Simulation summary

- BiSbTe3 [P2/m, no. 10], lead dopant on a bismuth site, an ordered alloy: HSE06 hybrid DFT distance from the Pb atom to its nearest neighbour, Te (charge -1) 3.14 Å, displacement of the Pb atom from the lattice site (charge -1) 0.04 Å